DFT results

tetragonal CuO2Sn (space group P4mm, No. 99), sheet, 1 ML; PBE+D3(BJ); energy of cleavage: 0.36 J m-2
monoclinic Sb4Sr3Zn4 (space group C2/m, No. 12), neutral antimony vacancy defect (6-fold site), 33-site supercell; DFT-r2SCAN; near-Fermi-level density of states (DOS, window half-width ≈ 0.4 eV): 0.213 states/eV per atom